DFT results

Task: estimate the r2SCAN on r2SCAN+rVV10 geometries result for a surface Mo atom (bonded to H and 10 Mo, and to Ge of the adsorbate; level with the adsorbate-free surface's top heavy atom; one of 3 alike) beside reacted GeH4 (split into GeH (on Mo) and 3 × H (on Mo)) on bare Mo(110) (coverage 0.89 per nm²) (remark: other products may be lower).
Answer: Bader charge on Mo in the ground state 0.17 e, QTAIM charge of Mo in the presence of the core hole, including the hole's charge -0.30 e and peak-to-peak variation of the initial-state molybdenum 3d5/2 shift among like atoms 0.12 eV